Computed values

Within r2SCAN+rVV10, the reaction SiH3Cl(g) → SiH3* + Cl* (dissociative adsorption; SiH3 goes to the Ge atom and Cl to the Sn atom) at the two atoms of one dimer (bare Ge and bare Sn) on H-terminated Ge(001)-(2×1) except at the reaction site (surface cell area 2.56 nm²) is found to have a TS distance between the Si and Ge atoms that become bonded of 2.77 angstrom, a TS distance between the Cl and Sn atoms that become bonded of 2.62 angstrom, a d(Si–Cl) at the TS (bond cleaved) of 2.34 angstrom and a lower bound on the imaginary vibrational wavenumber of the transition state of 176 1/cm.